| crystal | space group | method | result |
|---|---|---|---|
| BaNi2P2 | I4/mmm, no. 139 | r2SCAN meta-GGA | plasma energy 5.0 eV; root mean square Fermi speed 0.52 ×10⁶ m/s; states of both spins at Fermi level 0.65 per eV per atom; electron phonon coupling lambda 0.65; transport electron phonon coupling 0.74; phonon energy below which half of the transport coupling lies 14 meV |
| Ni3PdSi4 | P2_1/m, no. 11 | r2SCAN meta-GGA | plasma energy 5.0 eV; root mean square Fermi speed 0.68 ×10⁶ m/s; states of both spins at Fermi level 0.27 per eV per atom; electron phonon coupling lambda 0.29; transport electron phonon coupling 0.33; phonon energy below which half of the transport coupling lies 19 meV |
| BaZnSn | P6_3/mmc, no. 194 | r2SCAN meta-GGA | plasma energy (a) 1.8 eV; plasma energy (c) 0.90 eV |
| YNiSi | Pnma, no. 62 | r2SCAN meta-GGA | plasma energy (a) 2.9 eV; plasma energy (b) 4.4 eV; plasma energy (c) 3.1 eV |
| LaMg2AuSn | I4mm, no. 107 | PBEsol+SOC | plasma energy 3.2 eV; root mean square Fermi speed 0.47 ×10⁶ m/s; coupling weighted logarithmic mean phonon energy 9.2 meV; coupling weighted root mean square phonon energy 14 meV; lambda times mean square phonon energy 61 meV²; phonon energy below which half of lambda lies 8.2 meV |
| Pt2SnSi2 | P6_3/mmc, no. 194 | PBEsol+SOC | plasma energy 5.5 eV; root mean square Fermi speed 0.85 ×10⁶ m/s; coupling weighted logarithmic mean phonon energy 13 meV; coupling weighted root mean square phonon energy 20 meV; lambda times mean square phonon energy 150 meV²; phonon energy below which half of lambda lies 10 meV |
| YScZn2Sn2 | P6_3/mmc, no. 194 | PBEsol+SOC | plasma energy (a) 2.9 eV; plasma energy (c) 2.3 eV |
| YAu2Si2 | I4/mmm, no. 139 | r2SCAN meta-GGA | plasma energy 5.0 eV; root mean square Fermi speed 0.84 ×10⁶ m/s; states of both spins at Fermi level 0.25 per eV per atom; electron phonon coupling lambda 0.39; transport electron phonon coupling 0.40; phonon energy below which half of the transport coupling lies 11 meV |